DFT results

Er2CdS4 (Fd-3m) was studied in r2SCAN (remark: 4f moments left out), where its magnetization M equals 0.00 μ_B/atom.